Calculated properties

crystal & space group & functional & result \\
\hline
Cd$_{2}$PoSe & P$\bar{4}$m2, tetragonal & r²SCAN+rVV10 & V$_{zz}$ at the Cd nucleus -1.57 ×10²¹ V/m²; (V$_{xx}$ − V$_{yy}$)/V$_{zz}$ at the Cd site 0.63; V$_{zz}$ at the Po nucleus 18.7 ×10²¹ V/m²; (V$_{xx}$ − V$_{yy}$)/V$_{zz}$ at the Po site 0.00; V$_{zz}$ at the Se nucleus -5.99 ×10²¹ V/m²; (V$_{xx}$ − V$_{yy}$)/V$_{zz}$ at the Se site 0.00 \\
ordered Cd$_{0.5}$Zn$_{0.5}$Se & R3m, rhombohedral & r²SCAN+rVV10 & V$_{zz}$ at the Cd nucleus -0.92 ×10²¹ V/m²; (V$_{xx}$ − V$_{yy}$)/V$_{zz}$ at the Cd site 0.00; V$_{zz}$ at the Zn nucleus -0.60 ×10²¹ V/m²; (V$_{xx}$ − V$_{yy}$)/V$_{zz}$ at the Zn site 0.00; abs(C$_{Q}$) for Zn 1.76 MHz; highest-frequency Zn NQR line 0.529 MHz \\
Mg4Ag2Zn3 & P-3m1 & DFT (r2SCAN) & V$_{zz}$ at the Ag nucleus -1.75 ×10²¹ V/m²; (V$_{xx}$ − V$_{yy}$)/V$_{zz}$ at the Ag site 0.02 \\
V7Al & R-3m & DFT (r2SCAN) & V$_{zz}$ at the Al nucleus 0.78 ×10²¹ V/m²; (V$_{xx}$ − V$_{yy}$)/V$_{zz}$ at the Al site 0.00; abs(C$_{Q}$) for Al 2.78 MHz; highest-frequency Al NQR line 0.833 MHz \\